α-quartz SiO2(0001) with 9.7 geminal silanols per nm², then modified (added HCl: 0.7 per nm²), recoil ejection of HCl from the surface, kick along the outward normal to the group HCl as a whole, which has no covalent bonds to the surface and whose Cl is outermost, 1.44 nm² cell at 0 K, one trajectory after a recoil of 0.4004 eV by r2SCAN molecular dynamics => outward z-displacement of HCl at time 37.3 fs 0.510 Å, outward z-displacement of HCl at time 83.8 fs 1 Å, outward z-displacement of HCl at time 157.3 fs 1.5 Å